Simulation summary

At the DFT-r2SCAN level, NiPdLa<sub>4</sub>(101) surface in P4/mcc, No. 124 (7.1 Å thick film) (remark: doubtful: it includes the strain energy of another functional's geometry) shows an E<sub>surf</sub> of 0.79 J/m2.

At the PET-OMat-S (machine-learned potential) level, the (10-10) surface of V2GaC in P63/mmc (12.6 Å film) shows an E<sub>surf</sub> of 2.78 J/m2.

At the DFT-PBEsol level, Mo<sub>4</sub>W<sub>5</sub>Nb(110) surface in P4/mmm, No. 123 (8.9 Å thick film) shows an E<sub>surf</sub> of 3.28 J/m2.

At the PET-OMat-S (machine-learned potential) level, ordered CsCuS<sub>0.5</sub>Se<sub>0.5</sub>(010) surface in Amm2, No. 38 (8.0 Å thick film) shows an E<sub>surf</sub> of 0.28 J/m2.

At the PET-OMat-S (machine-learned potential) level, the (100) surface of WPt4Cu3 in I4/mmm (9.7 Å film) shows an E<sub>surf</sub> of 1.98 J/m2.

According to DFT-PBEsol, WNiP<sub>2</sub>(10-10) surface in P6<sub>3</sub>/mmc, No. 194 (11.5 Å thick film) has an E<sub>surf</sub> of 1.97 J/m2.

According to DFT-PBEsol, the (100) surface of In4GaAs2Sb3 in I-4m2 (4.4 Å film) has an E<sub>surf</sub> of 0.41 J/m2.

According to DFT-PBEsol, TaSi<sub>2</sub>C<sub>3</sub>(110) surface in Cmc2<sub>1</sub>, No. 36 (14.8 Å thick film) has an E<sub>surf</sub> of 2.51 J/m2.

At the r2SCAN+SOC level, Al<sub>2</sub>Th<sub>2</sub>C<sub>3</sub>(010) surface in Pnnm, No. 58 (17.3 Å thick film) shows an E<sub>surf</sub> of 2.15 J/m2.

At the DFT-HSE06 level, IrLiRb<sub>2</sub>H<sub>6</sub>(11-20) surface in P-3m1, No. 164 (8.9 Å thick film) shows an E<sub>surf</sub> of 0.34 J/m2.

According to DFT-r2SCAN, NbBiO<sub>4</sub>(110) surface in Cmc2<sub>1</sub>, No. 36 (7.6 Å thick film) has an E<sub>surf</sub> of 0.51 J/m2.

At the DFT-HSE06 level, Ga<sub>2</sub>PBi(110) surface in I-42d, No. 122 (10.4 Å thick film) (remark: doubtful: it includes the strain energy of another functional's geometry) shows an E<sub>surf</sub> of 0.53 J/m2.